Calculated properties

Calculations on an intermediate in the gas-phase exchange of ligands between Ti(CH3)3I and Al(CH3)3 to give Ti(CH3)4 and Al(CH3)2I (singlet spin state, has both the bonds the reaction breaks and those it forms, lies off the path) with ωB97X-D3(BJ) yield a S − S(separated reactants) at 298 K and 1 bar of -204.7 J/(mol K), a Ti–Al bond length (additional bond between the reactants) of 2.77 angstrom, a MBO(Ti–Al) for the additional bond between reactants 1 and 2 of 0.19, a Ti–C bond length (additional bond between the reactants) of 2.81 angstrom, a MBO(Ti–C) for the additional bond between reactants 1 and 2 of 0.19 and a Hirshfeld charge of the first reactant fragment of 0.00 e. Calculations on the reactant complex of the gas-phase protolysis Ru(Me-amd)2(CO)2 + CH3OH → Ru(Me-amd)(CH3O)(CO)2 + HMe-amd (singlet; HMe-amd: N,N'-dimethylacetamidine, Me-amd: N,N'-dimethylacetamidinate) with ωB97X-D3(BJ) yield a S − S(separated reactants) at 298 K and 1 bar of -159.3 J/(mol K) and a Hirshfeld charge of the first reactant fragment of 0.04 e. With ωB97X-D3(BJ), we obtain for the reactant complex of the gas-phase abstraction Ru(CH2CHCHCH2)(PhEt) + NH2 → Ru(cyclo[C(CH2CH2)CHCHCHCHCH])(CH2CHCHCH2) + NH3 (doublet; PhEt: ethylbenzene) a S − S(separated reactants) at 298 K and 1 bar of -123.9 J/(mol K), a Hirshfeld charge of the first reactant fragment of 0.04 e and a total spin population on the atoms of the first reactant of 0.02. With ωB97X-D3(BJ), we obtain for the pre-reactive complex in the gas-phase insertion reaction of IrH(CO)4 with SiF2 to give Ir(SiHF2)(CO)4 (2S+1 = 1) a S − S(separated reactants) at 298 K and 1 bar of -154.0 J/(mol K) and a Hirshfeld charge of the first reactant fragment of 0.23 e. Calculations on the reactant complex of the gas-phase ligand exchange Ni(tmeda)Cl2 + SiH2I2 → Ni(tmeda)ClI + SiH2ClI (triplet; tmeda: tetramethylethylenediamine) with ωB97X-D3(BJ) (ωB97X-V for some structures) yield a S − S(separated reactants) at 298 K and 1 bar of -167.7 J/(mol K). Calculations on the association complex formed by WO(CH3)2F2 and Al(CH3)3 in the gas phase before they exchange ligands to yield WO(CH3)3F and Al(CH3)2F (2S+1 = 1) with ωB97X-D3(BJ) yield a S − S(separated reactants) at 298 K and 1 bar of -159.0 J/(mol K), an O–Al bond length (additional bond between the reactants) of 2.01 angstrom, a MBO(O–Al) for the additional bond between reactants 1 and 2 of 0.39 and a Hirshfeld charge of the first reactant fragment of 0.27 e. Calculations on the complex of SnHCl with GeH3Cl formed when SnCl2 and GeH4 exchange ligands in the gas phase (2S+1 = 1) with ωB97X-D3(BJ) yield a S − S(separated reactants) at 298 K and 1 bar of -127.4 J/(mol K) and a Hirshfeld charge of the first reactant fragment of -0.10 e. With ωB97X-D3(BJ), we obtain for the product complex of the gas-phase protolysis Nb((CH3)3CN)(N(CH3)2)3 + N2H4 → Nb((CH3)3CN)(N(CH3)2)2(NH2NH) + HN(CH3)2 (2S+1 = 1) a S − S(separated reactants) at 298 K and 1 bar of -185.9 J/(mol K) and a Hirshfeld charge of the first reactant fragment of 0.01 e.